Calculated properties

Task: estimate the HISS result for the germanium interstitial (Ge_i) in the vicinity of the interface between HfO₂/SiO₂ and Si₀.₇₅Ge₀.₂₅(001) coherently strained to silicon (2.3 Å into the amorphous SiO2 from interface 4, the lower (001) face of Si0.75Ge0.25 against SiO2, bonded to 3 O at charge +2, bonded to 1 H + 1 O + 1 Si at charge 0) (remark: one site in one model; one charge is only metastable; the defect moves or rebonds away from this site; the same calculation in HSE06 missed its lab check).
Answer: +2/0 trap level above the Si₀.₇₅Ge₀.₂₅ valence band edge -0.34 eV and +1/0 trap level above the Si₀.₇₅Ge₀.₂₅ valence band edge -0.65 eV